Calculated properties

Crystal, Symmetry, Theory, "Height above the crystal of the lowest other structure found, in a learned potential at its own relaxed structures [meV per atom]"
N2Na2Ti, #72, the learned potential PET-MAD, -30